Calculated properties

orthorhombic Cu2 Se3 (Fdd2); r2SCAN; formation energy from the elements: -0.06 eV/atom